Calculated properties

r2SCAN gives Ti7Zn2In3 in Fmmm a NN Ti–Zn separation of 2.78 Å, a NN Zn–In separation of 2.85 Å, a smallest titanium–titanium separation d_min of 2.87 Å and a NN Ti–In separation of 2.88 Å. r2SCAN+U gives La2MgWO6 in P-1 a NN W–O separation of 2.02 Å, a NN Mg–O separation of 2.04 Å and a NN La–O separation of 2.41 Å. r2SCAN predicts that GaRh3La3 in Cmcm has a NN Rh–Ga separation of 2.55 Å and a NN La–Rh separation of 2.91 Å. r2SCAN+rVV10 gives ZrGaTlBr6 in P-31c a NN Zr–Br separation of 2.64 Å, a NN Ga–Br separation of 3.01 Å and a NN Tl–Br separation of 3.24 Å.